| compound | space group | system | method | reciprocal of the direction-averaged inverse hole effective mass [mₑ] | total energy per atom referenced to zero strain [meV atom⁻¹] | average of the two in-plane principal stresses (tension taken as positive) [GPa] |
|---|---|---|---|---|---|---|
| GaAl$_4$As$_2$Sb$_3$ | I$\bar{4}$m2, no. 119 | -1.5% (001) biaxial strain | r2SCAN+D4 | 0.205 | 3.773 | -1.548 |